DFT results

According to PBEsol, MnCo3Al4 (P4/mmm) has a magnetic moment of 0.22 μ_B/atom.
At the r²SCAN level, a neutral Hg interstitial in Cd3Hg3SeTe5 (P3m1) (36-atom cell) shows a largest host-atom relaxation distance of 0.116 angstrom.
At the r²SCAN level, a neutral O interstitial in Au7In6Sb2 (P-3m1) (45-atom cell) shows a largest host-atom relaxation distance of 0.574 angstrom.
According to mBEEF, neutral interstitial In in Pt8In2P (P4/mmm, No. 123) (33-atom supercell, referenced to the pure elements) (remark: doubtful: it includes the strain energy of another functional's geometry) has an E_f of 2.44 eV.
At the GFN1-xTB (tight binding) level, B8P6SbAs (Amm2, No. 38) shows a mean atomic volume of 12.6 A^3/atom.
According to HSE03, Ti2VO6 (P42/mnm, No. 136) has a calculated HOMO-LUMO gap of 1.943 eV and a maximum site-projected spin moment of 0.843 μ_B.
According to r2SCAN+D3(BJ), a freestanding sheet of HgTeCl (P-1, No. 2) (3-layer stack) has a harmonic mean of the directional hole effective masses of 0.268 mₑ.
At the HSE06 level, a Mo atom occupying a Ti lattice site in TiTaSn4 (I4/mcm, No. 140) (1 out of 4) shows a mean density of states in a window of roughly ±0.4 eV centred on E_F of 0.440 states/eV per atom.
At the r²SCAN level, Li4Cd4TiAg (P4/m, No. 83) shows a mean density of states in a window of roughly ±0.4 eV centred on E_F of 0.481 states/eV per atom.
At the PET-OMat-S (machine-learned potential) level, an Ag atom occupying a Ta lattice site (site 1 of 2) in 4Hc-TaSe2 (1 out of 12) (remark: doubtful: it includes the strain energy of another functional's geometry) shows a substitutional energy of 3.26 eV.
According to PBEsol, a (110)-oriented surface of RhPt2Pd8 (C2/m, No. 12) (d_slab = 11.2 Å) has a mean density of states in a window of roughly ±0.2 eV centred on E_F of 2.036 states/eV per atom.
According to TASK, a (11-20)-oriented surface of Ga2Al3As2Sb3 (R3m, No. 160) (d_slab = 6.3 Å) has an ionization potential of 5.18 eV.
According to HSE06, Ge substituting for In (next to 3 As, 2 In and 1 Sb) in In3AsSb2 (P1) (1 in 18) has a mean density of states in a window of roughly ±0.4 eV centred on E_F of 0.304 states/eV per atom.
At the r²SCAN level, a neutral K vacancy in KYGeS4 (P21) (28-atom cell, from the pure elements) shows an E_f of 4.37 eV.
At the PET-OMat-S (machine-learned potential) level, a neutral Cu-on-Sn antisite (site 2 of 3) in Ni3Au2CuSn6 (P-3m1) (36-atom cell, from the pure elements) shows an E_f of 1.12 eV.
According to LDA, CaNiSi3 (I4mm) has a mean density of states in a window of roughly ±0.4 eV centred on E_F of 0.285 states/eV per atom.
According to PBEsol, Ir3Zn7 (C2/m) has a mean density of states in a window of roughly ±0.2 eV centred on E_F of 0.284 states/eV per atom, a Hill-averaged shear modulus G_H of 68.26 GPa, a Hill-averaged Young's modulus of 181.7 GPa, a Poisson's ratio (Hill) of 0.331, a longitudinal wave speed c_L in a polycrystal of 4.604 km/s and a speed of sound (shear waves, polycrystal) of 2.314 km/s.
At the HSE06+D3 level, LaFAt2 (R3m, No. 160) shows a length of lattice vector a of 4.315 angstrom, a lattice parameter c of 24.83 angstrom, a theoretical density of 7.191 g/cm³, a mean nearest-neighbour (NN) spacing of 2.947 angstrom and a mean interlayer distance of 8.276 angstrom.
At the r²SCAN level, an O atom occupying a N lattice site (next to 6 Ti) in VTiCN (R3m, No. 160) (1 out of 8) shows a mean density of states in a window of roughly ±0.4 eV centred on E_F of 0.479 states/eV per atom.
At the WC level, In2GaBNP3 (P1) (remark: doubtful: it includes the strain energy of another functional's geometry) shows an enthalpy of mixing ΔH_mix from the Cm end members Ga3BNP3 and In3BNP3 of -5.849 meV/atom.
According to LDA, S substituting for As in K4Na2AsBi (P-6m2) (1 in 4) (remark: doubtful) has a total spin magnetic moment of the cell of 0.001 μ_B and a maximum site-projected spin moment of 0.000 μ_B.
According to BEEF-vdW, a (11-20) slab of In4P3As (approximately 10 Å thick, {110} in cubic notation, with antimony replacing the outermost arsenic) has an EA of 4.24 eV.
At the HSE06 level, Ca2Pd4InSn (P-3m1, No. 164) shows a calculated band gap E_g of 0.00 eV.
According to HSE06, the (100) surface of Ni2ZrGe2 (P4/nmm) (3.8 Å film) has a calculated band gap E_g of 0.00 eV.
According to HSE06, Ge substituting for Al (14-fold site) in V2Al3 (C2/m) (16.7% Ge) (remark: doubtful: the average over energy may be far from the value at the Fermi level itself, and can even change the other way) has a mean density of states in a window of roughly ±0.4 eV centred on E_F of 0.255 states/eV per atom.
At the PBEsol level, a Ni atom occupying a Co lattice site in PdCoO2 delafossite (1 out of 7) shows a mean density of states in a window of roughly ±0.4 eV centred on E_F of 0.377 states/eV per atom, a near-E_F spin polarization of 12.92 %, a total spin magnetic moment of the cell of 1.073 μ_B and a maximum site-projected spin moment of 0.615 μ_B.
At the r²SCAN level, a neutral Sb monovacancy (site 2 of 2) in In7PAs4Sb2 (P1, No. 1) (28-atom simulation cell) shows an average outward movement of the atoms coordinating the defect site of -0.297 angstrom and a largest host-atom relaxation distance of 0.710 angstrom.
According to HSE06, a vanadium atom occupying an Ag lattice site in chalcopyrite AgAlTe2 (1 out of 8) has a length of lattice vector a of 6.413 angstrom, a lattice parameter c of 11.99 angstrom, a mean distance between the dopant and its 4 nearest neighbours of 2.781 angstrom and an atomic volume change ΔΩ/Ω_0 of -0.058 %.
According to BEEF-vdW, Ga2Te2S3 (C2/m) has a Hill-averaged shear modulus G_H of 8.89 GPa, a Hill-averaged Young's modulus of 21.61 GPa and a Poisson's ratio (Hill) of 0.216.
At the r²SCAN level, Zn substituting for Hg in AgHg2AlTe4 (I-42m) (1 in 8) shows a length of lattice vector a of 6.475 angstrom, a lattice parameter c of 12.45 angstrom, a mean distance between the dopant and its 4 nearest neighbours of 2.675 angstrom and an atomic volume change ΔΩ/Ω_0 of -1.346 %.
At the LDA level, a neutral Ni monovacancy in Hf3Ni4Si4 (Immm, No. 71) (33-atom simulation cell) shows a mean density of states in a window of roughly ±0.4 eV centred on E_F of 0.408 states/eV per atom.
At the HSE06 level, a (11-20)-oriented surface of RhCu2Al3 (P-3m1, No. 164) (d_slab = 4.2 Å) shows a calculated band gap E_g of 0.00 eV.